Q: What does r²SCAN+rVV10 give for Mn2HfSe6 (C2/m)?
A: The vibrational free energy (50 K) is 29 meV/atom, the vibrational free energy (100 K) is 24 meV/atom, the vibrational free energy (200 K) is 4 meV/atom, the vibrational free energy (298 K) is -28 meV/atom, the vibrational free energy (600 K) is -167 meV/atom and the vibrational free energy (1000 K) is -412 meV/atom.

Task: estimate the r²SCAN+U result for LiMnO(PO4) (P-1).
Answer: energy of formation -2.27 eV/atom

Task: estimate the r2SCAN result for TiRuIrGa (F-43m).
Answer: mean phonon frequency (Ti) 263 cm-1, mean phonon frequency (Ru) 191 cm-1, mean phonon frequency (Ir) 139 cm-1 and mean phonon frequency (Ga) 193 cm-1

Q: What does r2SCAN give for the Ga 2p core level of Pt5GaP (P4/mmm) (reference: gallium, in space group 64)?
A: The binding energy from the Fermi level is 1117.18 eV, the binding energy shift is 0.78 eV, the initial state part of the shift is 0.26 eV and the screening part of the shift is 0.52 eV.

Q: What does r2SCAN give for Mg2MnN2 (C2/m) (at 300 kelvin)?
A: The frequency below which heat is carried in 100 nm grains (50%) is 122 cm-1 and the frequency below which heat is carried in 100 nm grains (90%) is 314 cm-1.

Task: estimate the r2SCAN result for SrCaGaGeN (P21/m) (at 300 kelvin).
Answer: median speed (heat carriers along the best direction) 1.8 km/s and median lifetime (heat carriers along the best direction) 9.7 ps

Task: estimate the PBEsol with spin–orbit coupling result for Hf3B4 (Immm).
Answer: phonon energy below which half of the resistivity at 77 K lies 18 meV

Task: estimate the r2SCAN result for Na3MoO3N (Pmn21).
Answer: elastic constant (C11) 76.4 GPa, elastic constant (C12) 43.7 GPa, elastic constant (C13) 36.6 GPa, elastic constant (C22) 75.3 GPa, elastic constant (C23) 33.5 GPa and elastic constant (C33) 47.6 GPa